First-principles data

Q: What does r2SCAN on r2SCAN+rVV10 geometries give for 2H-MoSe2 (P63/mmc) with Br on 2.08% of the Se sites (6.7×10²⁰ cm⁻³) (bulk layered crystal, periodic array of neutral dopants, at the undoped r2SCAN+rVV10 lattice, no spin-orbit coupling) (remark: not checked against measurements; one dopant per cell can't show mixed charge states)?
A: The free electrons per dopant is 1.

Task: estimate the TASK on r2SCAN geometries result for α-phase Ga₂O₃ (space group R-3c) with 2.08% of the O atoms replaced by H (1.3×10²¹ cm⁻³) (periodic neutral impurities, r2SCAN lattice of the undoped host, spin-orbit coupling neglected) (remark: not checked against measurements).
Answer: free electrons per dopant 1